DFT results

Within GGA-PBEsol, the (110) face of ZB gallium arsenide (slab thickness = 16.0 Å) is found to have a surface energy per unit area of 0.69 J/m^2. Measurements on it find a surface energy of 0.73 J/m² (single crystal, (110) face, indentation bend fracture).